Computed values

Within hybrid DFT (HSE06), a (010) slab of wurtzite-derived BeSiN₂ (5.7 Å thin film) is found to have a calculated energy band gap of 5.43 eV.
Within DFT (r2SCAN), neutral interstitial B in trigonal Co₈MoNbTa₂ (space group P3m1) (36-atom simulation cell) is found to have a largest host-atom relaxation distance of 0.538 Å.
Within SevenNet-0 (machine-learned potential), a neutral O vacancy (3-fold site) in monoclinic AlK₃O₃ (space group C2/m) (28-atom supercell, referenced to the pure elements) is found to have a formation energy E_f of 5.82 eV.
Within r2SCAN+SOC, the (110) surface of HfCu2In (space group Fm-3m) (6.7 Å film) is found to have a near-Fermi-level density of states (DOS, window half-width ≈ 0.2 eV) of 0.650 states/eV per atom.
ZrS2Br2 (space group C2/m) was studied in HSE06+D3, where its volume per atom equals 27.2 Å3/atom.
Within DFT (PBEsol), a neutral Mn-on-Ga antisite in cubic GaMn₂W (space group Fm3̄m) (32-atom supercell, referenced to the pure elements) is found to have a formation energy E_f of 0.31 eV.
Within PET-OMAD-S (machine-learned potential), CuAgHgSiS4 (space group I-4) is found to have a volume per atom of 20.1 Å3/atom.
Within vdW-DF-cx, Ta2NbN3 (space group P63/mmc) is found to have a near-Fermi-level density of states (DOS, window half-width ≈ 0.4 eV) of 0.275 states/eV per atom.
Within DFT (r2SCAN), the neutral As self-interstitial in monoclinic BeAs₂ (space group P2₁/c) (As-rich case, periodic cell with 48 atoms) is found to have a formation energy E_f of 2.68 eV.
Within DFT (r2SCAN), a neutral Zn vacancy (site 1 of 2) in monoclinic Zn₄Mg₃O₇ (space group C2/m) (42-atom simulation cell) is found to have a mean outward NN displacement Δr around the defect of 0.138 Å and a largest host-atom relaxation distance of 0.195 Å.
Within DFT (r2SCAN), a Cd dopant on a Hg site in stannite HgCu₂SiTe₄ (space group I4̄2m) (sublattice concentration 1/5) is found to have a calculated maximum gap around the Fermi energy of 0.387 eV and a calculated electronic gap between occupied and empty levels of 0.387 eV.
Within hybrid DFT (HSE06), hexagonal GaFe₆Mn (space group P6̄m2) is found to have a calculated energy band gap of 0.00 eV.